Calculated properties

| Formula | System | Functional | Remark | Result |
|---|---|---|---|---|
| aqueous cleavage of the Si-O bond of Si(OH)-O at a corner of the cage Si4O6, whose other corners bear H (a cluster model of SiO2) by water (helped by H3PO4) | associative pathway, 3 additional explicit waters, etchant concentration 1 mol/L | LC-ωPBE-D3(BJ)/SMD//B3LYP-D4 | this method missed its lab check | reactant-complex free energy at 25 °C, referenced to the free reactants 17.2 kJ mol⁻¹; ΔG of TS1 for Si-O bond formation at 25 °C with respect to the separate reactants 50.0 kJ mol⁻¹; relative Gibbs energy of the intermediate adduct (25 °C, separated reactants taken as zero) 39.3 kJ mol⁻¹; ΔG(TS2, Si–O cleavage + 2 H transfers) vs. separated reactants at 25 °C 56.0 kJ mol⁻¹; Gibbs free energy of the product complex relative to the separated reactants at 25 °C -36.9 kJ mol⁻¹ |
| aqueous cleavage of the Ge-Ge bond of GeH3-GeH3 (a cluster model of germanium) by HF2⁻ with NH4⁺ | microsolvated by 3 additional H2O, c(preassociated etchant) = 1 mol/L, direct path without an adduct | ωB97M-V/C-PCM//B3LYP-D4 | this method missed its lab check | reactant-complex free energy at 25 °C, referenced to the free reactants 43.0 kJ mol⁻¹; G_rel(TS) referenced to separated reactants, Ge-F bond making, Ge-Ge bond breaking plus H transfer, 25 °C 155.1 kJ mol⁻¹; Gibbs free energy of the product complex relative to the separated reactants at 25 °C 35.4 kJ mol⁻¹ |
| the aqueous oxidation of the Si-Ge bond of SiF3-Ge(GeH3)3 (a cluster model of SiGe) by HO2⁻ | 3 further explicit waters, etchant at 1 mol/L, multistep oxidation | ωB97M-V/SMD//B3LYP-D4 | this method missed its lab check | reactant-complex free energy at 25 °C, referenced to the free reactants 19.0 kJ mol⁻¹; relative Gibbs energy of the intermediate adduct (25 °C, separated reactants taken as zero) -53.4 kJ mol⁻¹; Gibbs free energy of TS2 (Ge–O bond formation, Si–Ge and O–O bond cleavage, H transfer) relative to the separated reactants at 25 °C -16.8 kJ mol⁻¹; Gibbs free energy of the product complex relative to the separated reactants at 25 °C -509.9 kJ mol⁻¹ |
| aqueous-phase Cl2 oxidation of the Si-H bond, with Si(OSiH3)3-H as a cluster model of the native oxide of silicon | etchant conc. 1 M, single-step oxidation, 3 added explicit H₂O | LC-ωPBE-D3(BJ)/SMD//B3LYP-D4 | this method missed its lab check | reactant-complex free energy at 25 °C, referenced to the free reactants 40.5 kJ mol⁻¹; Gibbs energy of the transition state relative to the separated reactants (Si-O forms, H-Cl forms, Si-H breaks, Cl-Cl breaks and H transfer, 25 °C) 47.6 kJ/mol; Gibbs free energy of the product complex relative to the separated reactants at 25 °C -306.4 kJ mol⁻¹ |
| the aqueous cleavage of the Si-N bond of Si(NHSiH3)(NH2)2-NHSiH3 (a cluster model of silicon nitride) by HO2⁻ (keeping its O-O bond) | 3 further explicit waters, etchant at 1 mol/L, associative path | ωB97M-V/SMD//B3LYP-D4 | this method missed its lab check | reactant-complex free energy at 25 °C, referenced to the free reactants 22.2 kJ mol⁻¹; relative Gibbs energy of the intermediate adduct (25 °C, separated reactants taken as zero) 39.1 kJ mol⁻¹; relative Gibbs energy of TS2 (Si-N cleavage and H transfer, 25 °C, separated reactants = 0) 57.1 kJ mol⁻¹; Gibbs free energy of the product complex relative to the separated reactants at 25 °C -18.2 kJ mol⁻¹ |
| the aqueous cleavage of the Si-O bond of Si(OH)F2-OSi(OH)3 (a cluster model of SiO2) by OH⁻ with N(CH3)4⁺ | 3 further explicit waters, etchant at 1 mol/L, its parts already together, associative path | PBE0-D3(BJ)/SMD//B3LYP-D4 | this method missed its lab check | reactant-complex free energy at 25 °C, referenced to the free reactants -63.4 kJ mol⁻¹; Gibbs energy change from the separated reactants to the first intermediate (adduct) at 25 °C -16.5 kJ mol⁻¹; free energy of the second transition state (2 hydrogen transfers) with respect to the isolated reactants at 25 °C -21.2 kJ mol⁻¹; relative free energy at 25 °C of the adduct formed as the second intermediate, with the sum of the isolated reactants set to zero -79.1 kJ mol⁻¹; Gibbs free energy of TS3 (Si-O bond cleavage) relative to the separated reactants at 25 °C -12.2 kJ mol⁻¹; Gibbs free energy of the product complex relative to the separated reactants at 25 °C -46.1 kJ mol⁻¹ |
| aqueous-phase Zr–O bond breaking by the HF2⁻ anion in zirconium silicate modeled by the ZrF3-OSi(OH)3 cluster | explicit solvation by 3 further H2O, 1 mol dm⁻³ etchant, mechanism in which the metal first coordinates the new ligand | PBE0-D3(BJ)/SMD//B3LYP-D4 | this method missed its lab check; includes the metal's uptake of water; the metal may hold too few waters; forms with a further bridge, which can be much lower, were left out | reactant-complex free energy at 25 °C, referenced to the free reactants -76.5 kJ mol⁻¹; activation free energy ΔG‡ from the isolated reactants to TS1 at 25 °C (H transfer with formation of the Zr-F bond) -38.2 kJ mol⁻¹; relative Gibbs energy of intermediate 1 (bond intact, new group other than H2O on the metal center, 25 °C, separated reactants = 0) -91.2 kJ mol⁻¹; G(TS2) − G(separated reactants) for the Zr–F bond-forming and H-transfer step at 25 °C -45.8 kJ mol⁻¹; ΔG of the second intermediate vs. separated reactants (bond intact, new ligand other than H2O on the metal, 25 °C) -98.4 kJ mol⁻¹; relative Gibbs energy of IM3 (bond unbroken, new non-aqua ligand on the metal center, separated reactants = 0, 25 °C) -104.1 kJ mol⁻¹ |
| aqueous cleavage of the Si-C bond of Si(OH)F2-CH2SiH3 (a cluster model of SiC or SiCO) by OH⁻ with N(CH3)4⁺ | extra explicit H2O: 3, etchant: 1 mol/L, preassociated, mechanism: associative | PBE0-D3(BJ)/SMD//B3LYP-D4 | this method missed its lab check | reactant-complex free energy at 25 °C, referenced to the free reactants -32.8 kJ mol⁻¹; Gibbs free energy of the first transition state (Si-O bond formation and 2 H transfers) relative to the separated reactants at 25 °C 25.8 kJ mol⁻¹; relative Gibbs energy of the intermediate adduct (25 °C, separated reactants taken as zero) -33.5 kJ mol⁻¹; Gibbs free energy of TS2 (Si–C bond cleavage with H transfer) relative to the separated reactants at 25 °C 86.3 kJ mol⁻¹; Gibbs free energy of the product complex relative to the separated reactants at 25 °C -122.3 kJ mol⁻¹ |
| aqueous cleavage of the Sb-O bond of Sb(OH)2-OSb(OH)2 (a cluster model of the native oxide of a III-V compound of Sb) by acid hydrolysis with H3O⁺ | associative pathway, 3 additional explicit waters, etchant concentration 1 mol/L | r²SCAN-D4/SMD//B3LYP-D4 | this method missed its lab check; probably too high, as the hydronium must stay beside the bond | reactant-complex free energy at 25 °C, referenced to the free reactants 14.1 kJ mol⁻¹ |
| Si–O bond cleavage in the silicon oxynitride cluster model Si(NH2)2(OH)-OSiH3 by H2PO4⁻ in aqueous solution | associative pathway, 3 additional explicit waters, etchant concentration 1 mol/L | PBE0-D3(BJ)/SMD//B3LYP-D4 | this method missed its lab check | reactant-complex free energy at 25 °C, referenced to the free reactants 1.4 kJ mol⁻¹; activation free energy ΔG‡ from the isolated reactants to TS1 at 25 °C (H transfer with formation of the Si-O bond) 29.2 kJ mol⁻¹; relative Gibbs energy of the intermediate adduct (25 °C, separated reactants taken as zero) -29.1 kJ mol⁻¹; relative Gibbs energy of TS2 (Si-O cleavage and H transfer, 25 °C, separated reactants = 0) 31.2 kJ mol⁻¹; Gibbs free energy of the product complex relative to the separated reactants at 25 °C 4.4 kJ mol⁻¹ |
| wet-etch step in which aqueous OH⁻ breaks the Zr-O bond of the ZrO2 cluster model Zr(OH)3-OZr(OH)3 | no additional explicit waters, 1 M etchant, hydrolysis path | PBE0-D3(BJ)/SMD//B3LYP-D4 | this method missed its lab check; includes the metal's uptake of water; the metal may hold too few waters; with so few waters the separated reactants lie too high, so the etchant seems too reactive; forms with a further bridge, which can be much lower, were left out | reactant-complex free energy at 25 °C, referenced to the free reactants -85.7 kJ mol⁻¹; ΔG(separated reactants → TS) at 25 °C for Zr–O rupture -13.1 kJ mol⁻¹; Gibbs free energy of the product complex relative to the separated reactants at 25 °C -17.6 kJ mol⁻¹ |
| aqueous cleavage of the Si-Si bond of SiH3-SiH3 (a cluster model of silicon) by F⁻ | associative pathway, 4 additional explicit waters, etchant concentration 1 mol/L | LC-ωPBE-D3(BJ)/SMD//B3LYP-D4 | this method missed its lab check | reactant-complex free energy at 25 °C, referenced to the free reactants 27.2 kJ mol⁻¹; ΔG of TS1 for Si-F bond formation at 25 °C with respect to the separate reactants 66.7 kJ mol⁻¹; Gibbs energy change from the separated reactants to the first intermediate (adduct) at 25 °C 57.6 kJ mol⁻¹; ΔG(separated reactants → Int2) at 25 °C, with the bond cleaved and a new substituent on the central atom 98.7 kJ mol⁻¹; G(Int3) − G(separated reactants) at 25 °C (Int3: bond cleaved, new group on the centre) 96.7 kJ mol⁻¹; free energy of the H-transfer transition state TS4 relative to the isolated reactants at 25 °C 95.1 kJ mol⁻¹ |
| Si–C bond scission in Si(OH)3-CH3, a molecular model of low-k organosilicate glass, via acidic hydrolysis with H3O⁺ in water | 4 extra explicit H2O, [etchant] = 1 M, dissociative mechanism | ωB97M-V/C-PCM//B3LYP-D4 | this method missed its lab check; probably too high, as the hydronium must stay beside the bond | reactant-complex free energy at 25 °C, referenced to the free reactants 17.9 kJ mol⁻¹; Gibbs energy of the first intermediate relative to the separated reactants (with the bond broken and nothing in its place, 25 °C) 118.1 kJ/mol; ΔG(separated reactants → intermediate 2) at 25 °C (bond cleavage with no replacement) 131.8 kJ mol⁻¹; Gibbs free energy of the product complex relative to the separated reactants at 25 °C -63.1 kJ mol⁻¹ |
| aqueous oxidation of the Si-As bond of SiF3-AsH2 (a cluster model of arsenic-doped silicon) by H2O2 | stepwise oxidative pathway, 1 M etchant, 3 added explicit waters | r²SCAN-D4/SMD//B3LYP-D4 | this method missed its lab check | reactant-complex free energy at 25 °C, referenced to the free reactants 31.2 kJ mol⁻¹; activation free energy ΔG‡ from the isolated reactants to TS1 at 25 °C (H transfer with formation of the Si-O bond) 26.7 kJ mol⁻¹; relative Gibbs energy of the intermediate adduct (25 °C, separated reactants taken as zero) 19.7 kJ mol⁻¹; Gibbs free energy of TS2 (As–O bond formation, Si–As and O–O bond cleavage, H transfer) relative to the separated reactants at 25 °C 19.3 kJ mol⁻¹; Gibbs free energy of the product complex relative to the separated reactants at 25 °C -378.6 kJ mol⁻¹ |
| NH3-assisted reaction of H2O with Si(SiH3)F2-H (Si cluster model) that breaks the Si–H bond in aqueous solution | associative pathway, 3 additional explicit waters, etchant concentration 1 mol/L | r²SCAN-D4/SMD//B3LYP-D4 | this method missed its lab check | reactant-complex free energy at 25 °C, referenced to the free reactants 23.2 kJ mol⁻¹; Gibbs free energy of the first transition state (Si-O bond formation and 2 H transfers) relative to the separated reactants at 25 °C 15.0 kJ mol⁻¹; relative Gibbs energy of the intermediate adduct (25 °C, separated reactants taken as zero) -25.5 kJ mol⁻¹; ΔG(TS2, Si–H cleavage + H transfer) vs. separated reactants at 25 °C 14.4 kJ mol⁻¹; Gibbs free energy of the product complex relative to the separated reactants at 25 °C -107.6 kJ mol⁻¹ |
| Si-H bond cleavage of cluster SiH(CH3)2-H (H-rich SiC or SiCO model) by OH⁻(aq) | associative pathway, 3 additional explicit waters, etchant concentration 1 mol/L | r²SCAN-D4/SMD//B3LYP-D4 | this method missed its lab check | reactant-complex free energy at 25 °C, referenced to the free reactants 26.8 kJ mol⁻¹; ΔG of TS1 for Si-O bond formation at 25 °C with respect to the separate reactants 70.0 kJ mol⁻¹; Gibbs energy change from the separated reactants to the first intermediate (adduct) at 25 °C 65.6 kJ mol⁻¹; relative free energy of TS2 at 25 °C (Si-H cleavage, separated reactants taken as zero) 72.4 kJ mol⁻¹; ΔG(separated reactants → Int2) at 25 °C, with the bond cleaved and a new substituent on the central atom 29.1 kJ mol⁻¹; Gibbs free energy of the product complex relative to the separated reactants at 25 °C -71.9 kJ mol⁻¹ |
| aqueous cleavage of the Al-O bond of Al(OH)2(H2O)-OSi(OH)3 (a cluster model of a silicate of Al) by oxalic acid | explicit solvation by 3 further H2O, 1 mol dm⁻³ etchant, mechanism in which the metal first coordinates the new ligand | ωB97M-V/SMD//B3LYP-D4 | this method missed its lab check; includes the metal's uptake of water; the metal may hold too few waters; forms with a further bridge, which can be much lower, were left out | reactant-complex free energy at 25 °C, referenced to the free reactants -34.5 kJ mol⁻¹; ΔG of TS1 for Al-O bond formation at 25 °C with respect to the separate reactants 3.2 kJ mol⁻¹ |
| Si–N bond cleavage in water of the SiON model cluster Si(OSiH3)(NH2)2–NHSiH3 by HF2⁻ accompanied by NH4⁺ | extra explicit H2O: 3, etchant: 1 mol/L, preassociated, mechanism: associative | ωB97M-V/SMD//B3LYP-D4 | this method missed its lab check | reactant-complex free energy at 25 °C, referenced to the free reactants 25.4 kJ mol⁻¹; ΔG of TS1 for Si-F bond formation at 25 °C with respect to the separate reactants 26.5 kJ mol⁻¹; Gibbs energy change from the separated reactants to the first intermediate (adduct) at 25 °C -35.2 kJ mol⁻¹; free energy of the second transition state (2 hydrogen transfers) with respect to the isolated reactants at 25 °C 0.2 kJ mol⁻¹; relative free energy at 25 °C of the adduct formed as the second intermediate, with the sum of the isolated reactants set to zero -28.2 kJ mol⁻¹; TS3 free energy referenced to the free reactants (Si-F bond making, 25 °C) -5.2 kJ mol⁻¹ |
| the aqueous cleavage of the Ge-Ge bond of Ge(GeH3)3-GeH3 (a cluster model of germanium) by water (helped by NH3) | 3 further explicit waters, etchant at 1 mol/L, direct path with no adduct | LC-ωPBE-D3(BJ)/SMD//B3LYP-D4 | this method missed its lab check | reactant-complex free energy at 25 °C, referenced to the free reactants 21.8 kJ mol⁻¹; Gibbs energy of the first transition state relative to the separated reactants, Ge-O forms, Ge-Ge breaks and 2 H transfers, 25 °C 144.8 kJ mol⁻¹; ΔG(separated reactants → intermediate) at 25 °C, with the bond cleaved and a new substituent on the central atom 140.4 kJ mol⁻¹; relative Gibbs energy of TS2 (hydrogen transfer, 25 °C, separated reactants as zero) 153.7 kJ mol⁻¹; Gibbs free energy of the product complex relative to the separated reactants at 25 °C 55.5 kJ mol⁻¹ |
| Si–N scission by 2 HF(aq) in the Si(CH3)3-NHSiH3 cluster representing SiCN | extra explicit H2O: 3, etchant: 1 mol/L, preassociated, mechanism: associative | ωB97M-V/SMD//B3LYP-D4 | this method missed its lab check | reactant-complex free energy at 25 °C, referenced to the free reactants 12.6 kJ mol⁻¹; activation free energy ΔG‡ from the isolated reactants to TS1 at 25 °C (H transfer with formation of the Si-F bond) 31.6 kJ mol⁻¹; relative Gibbs energy of the intermediate adduct (25 °C, separated reactants taken as zero) 8.7 kJ mol⁻¹; Gibbs free energy of the product complex relative to the separated reactants at 25 °C -35.2 kJ mol⁻¹ |
| aqueous Si–N bond cleavage in Si(OH)3-NH2 (Si3N4 cluster model) by H2O with the assistance of H2SO4 | extra explicit H2O: 3, etchant: 1 mol/L, preassociated, mechanism: associative | ωB97M-V/SMD//B3LYP-D4 | this method missed its lab check | reactant-complex free energy at 25 °C, referenced to the free reactants -24.2 kJ mol⁻¹ |
| aqueous reaction of water with the AlN model cluster Al(OH)2(H2O)-NH2 that breaks the Al–N bond | 3 extra explicit H2O, pure water, hydrolysis reaction | ωB97M-V/C-PCM//B3LYP-D4 | this method missed its lab check; includes the metal's uptake of water; the metal may hold too few waters | reactant-complex free energy at 25 °C, referenced to the free reactants 5.2 kJ mol⁻¹; ΔG(separated reactants → TS) at 25 °C for Al–N rupture 27.2 kJ mol⁻¹; Gibbs free energy of the product complex relative to the separated reactants at 25 °C -16.5 kJ mol⁻¹ |
| the aqueous cleavage of the Si-Si bond of SiH2(OH)-SiH3 (a cluster model of silicon) by water (helped by NH3) | 3 further explicit waters, etchant at 1 mol/L, associative path | ωB97M-V/C-PCM//B3LYP-D4 | this method missed its lab check | reactant-complex free energy at 25 °C, referenced to the free reactants 22.1 kJ mol⁻¹; activation free energy ΔG‡ from the isolated reactants to TS1 at 25 °C (H transfer with formation of the Si-O bond) 49.5 kJ mol⁻¹; Gibbs energy change from the separated reactants to the first intermediate (adduct) at 25 °C 45.0 kJ mol⁻¹; ΔG(separated reactants → TS2) for Si–Si bond cleavage at 25 °C 52.6 kJ mol⁻¹; ΔG(separated reactants → Int2) at 25 °C, with the bond cleaved and a new substituent on the central atom 29.1 kJ mol⁻¹; relative Gibbs energy of the third transition state (hydrogen transfer, 25 °C, separated reactants = 0) 35.1 kJ mol⁻¹ |
| aqueous cleavage of the Ti-N bond of Ti(OH)3-NHTi(OH)3 (a cluster model of the oxidised surface of a nitride of Ti) by oxalic acid | explicit solvation by 3 further H2O, 1 mol dm⁻³ etchant, mechanism in which the metal first coordinates the new ligand | r²SCAN-D4/SMD//B3LYP-D4 | this method missed its lab check; includes the metal's uptake of water; the metal may hold too few waters; forms with a further bridge, which can be much lower, were left out | reactant-complex free energy at 25 °C, referenced to the free reactants -60.9 kJ mol⁻¹; ΔG of TS1 for Ti-O bond formation at 25 °C with respect to the separate reactants -39.2 kJ mol⁻¹; relative Gibbs energy of intermediate 1 (bond intact, new group other than H2O on the metal center, 25 °C, separated reactants = 0) -65.4 kJ mol⁻¹; ΔG_TS2 relative to the free reactants (Ti-O bond forming, T = 25 °C) -31.6 kJ mol⁻¹; Gibbs free energy of TS3 (Ti-N bond cleavage) relative to the separated reactants at 25 °C -72.2 kJ mol⁻¹ |
| HCl-assisted H2O2 oxidation of the Si-Si bond of the Si model cluster SiH2(OH)-SiH3 in aqueous solution | 1 mol dm⁻³ preassociated etchant, 3 further water molecules treated explicitly, oxidation in more than one elementary step | ωB97M-V/SMD//B3LYP-D4 | this method missed its lab check | reactant-complex free energy at 25 °C, referenced to the free reactants 19.9 kJ mol⁻¹; activation free energy ΔG‡ from the isolated reactants to TS1 at 25 °C (H transfer with formation of the Si-O bond) 36.5 kJ mol⁻¹; Gibbs energy change from the separated reactants to the first intermediate (adduct) at 25 °C 35.3 kJ mol⁻¹; relative free energy at 25 °C of the adduct formed as the second intermediate, with the sum of the isolated reactants set to zero 41.5 kJ mol⁻¹; Gibbs energy of the third transition state relative to the separated reactants (2 Si-O bonds form, Si-Si breaks, O-O breaks and H transfer, 25 °C) 93.2 kJ/mol; Gibbs free energy of the product complex relative to the separated reactants at 25 °C -531.0 kJ mol⁻¹ |
| aqueous oxidation of the Ge-Ge bond of Ge(OGeH3)(GeH3)2-GeH3 (a cluster model of germanium under its native oxide) by H2O2 | etchant conc. 1 M, single-step oxidation, 3 added explicit H₂O | LC-ωPBE-D3(BJ)/SMD//B3LYP-D4 | this method missed its lab check | reactant-complex free energy at 25 °C, referenced to the free reactants 18.1 kJ mol⁻¹; free-energy barrier relative to infinitely separated reactants, 2 Ge-O bonds form, Ge-Ge breaks, O-O breaks, 25 °C 172.0 kJ mol⁻¹; Gibbs free energy of the product complex relative to the separated reactants at 25 °C -350.8 kJ mol⁻¹ |
| aqueous oxidation of the Si-Si bond of SiH(NH2)2-SiH3 (a cluster model of silicon-rich nitride) by H2O2 | stepwise oxidative pathway, 1 M etchant, 3 added explicit waters | DLPNO-CCSD(T)/CBS//B3LYP-D4 plus ωB97M-V/SMD solvation | this method missed its lab check | reactant-complex free energy at 25 °C, referenced to the free reactants 25.5 kJ mol⁻¹; relative Gibbs energy of the intermediate adduct (25 °C, separated reactants taken as zero) -8.5 kJ mol⁻¹; ΔG‡ of TS2 for Si–O formation with Si–Si cleavage, O–O cleavage and H transfer at 25 °C, measured from the separated reactants 20.0 kJ mol⁻¹; Gibbs free energy of the product complex relative to the separated reactants at 25 °C -571.5 kJ mol⁻¹ |
| cleavage of the Ge–Ge bond in Ge(GeH3)(OH)2-GeH3 (Ge cluster model) by HF in aqueous solution | no added explicit water, 1 mol L⁻¹ etchant, direct reaction path bypassing any adduct | r²SCAN-D4/SMD//B3LYP-D4 | this method missed its lab check | reactant-complex free energy at 25 °C, referenced to the free reactants -8.0 kJ mol⁻¹; G_rel(TS) referenced to separated reactants, Ge-F bond making, Ge-Ge bond breaking plus H transfer, 25 °C 152.7 kJ mol⁻¹; Gibbs free energy of the product complex relative to the separated reactants at 25 °C -32.6 kJ mol⁻¹ |
| the aqueous cleavage of the Sc-O bond of Sc(OH)2(H2O)-OSc(OH)2(H2O) (a cluster model of Sc2O3) by acid hydrolysis with H3O⁺ | 3 further explicit waters, etchant at 1 mol/L, hydrolysis | LC-ωPBE-D3(BJ)/SMD//B3LYP-D4 | this method missed its lab check; includes the metal's uptake of water; the metal may hold too few waters; forms with a further bridge, which can be much lower, were left out | reactant-complex free energy at 25 °C, referenced to the free reactants -116.8 kJ mol⁻¹; ΔG(separated reactants → TS) at 25 °C for Sc–O rupture -71.4 kJ mol⁻¹; Gibbs free energy of the product complex relative to the separated reactants at 25 °C -84.8 kJ mol⁻¹ |
| Si etch reaction in which OH⁻(aq) accompanied by N(CH3)4⁺(aq) cleaves the Si-Si bond of the model cluster SiF3-SiH3 | extra explicit H2O: 3, etchant: 1 mol/L, preassociated, mechanism: associative | ωB97M-V/C-PCM//B3LYP-D4 | this method missed its lab check | reactant-complex free energy at 25 °C, referenced to the free reactants 34.4 kJ mol⁻¹; Gibbs energy change from the separated reactants to the first intermediate (adduct) at 25 °C -89.4 kJ mol⁻¹; ΔG(separated reactants → TS2) for Si–Si bond cleavage at 25 °C -12.8 kJ mol⁻¹; ΔG(separated reactants → Int2) at 25 °C, with the bond cleaved and a new substituent on the central atom -36.9 kJ mol⁻¹; relative free energy of TS3 (2 H transfers, 25 °C, isolated reactants = 0) -22.1 kJ mol⁻¹; Gibbs free energy of the product complex relative to the separated reactants at 25 °C -194.5 kJ mol⁻¹ |
| breaking of the Si–O bond by aqueous H3PO4 plus H3O⁺ in a Si(NH2)(OH)2-OSiH3 cluster representing silicon oxynitride | extra explicit H2O: 3, etchant: 1 mol/L, preassociated, mechanism: associative | ωB97M-V/C-PCM//B3LYP-D4 | this method missed its lab check | reactant-complex free energy at 25 °C, referenced to the free reactants -2.9 kJ mol⁻¹; ΔG of TS1 for Si-O bond formation at 25 °C with respect to the separate reactants 17.4 kJ mol⁻¹; Gibbs energy change from the separated reactants to the first intermediate (adduct) at 25 °C -0.1 kJ mol⁻¹; ΔG_TS2 relative to the free reactants (Si-O bond forming, T = 25 °C) 32.5 kJ mol⁻¹; relative free energy at 25 °C of the adduct formed as the second intermediate, with the sum of the isolated reactants set to zero 3.0 kJ mol⁻¹; relative Gibbs energy of the third transition state (hydrogen transfer, 25 °C, separated reactants = 0) 2.3 kJ mol⁻¹ |
| Si-N cleavage by F⁻(aq) + NH4⁺(aq) in Si(NH2)2(OH)-N(SiH3)2 (SiN cluster model) | extra explicit H2O: 3, etchant: 1 mol/L, preassociated, mechanism: associative | ωB97M-V/SMD//B3LYP-D4 | this method missed its lab check | reactant-complex free energy at 25 °C, referenced to the free reactants 11.6 kJ mol⁻¹; ΔG of TS1 for Si-F bond formation at 25 °C with respect to the separate reactants 46.9 kJ mol⁻¹; Gibbs energy change from the separated reactants to the first intermediate (adduct) at 25 °C -2.0 kJ mol⁻¹; relative Gibbs energy of TS2 (hydrogen transfer, 25 °C, separated reactants as zero) 41.8 kJ mol⁻¹; relative free energy at 25 °C of the adduct formed as the second intermediate, with the sum of the isolated reactants set to zero 29.4 kJ mol⁻¹; third transition-state free energy at 25 °C for silicon–oxygen bond formation with hydrogen transfer, referenced to infinitely separated reactants 50.3 kJ mol⁻¹ |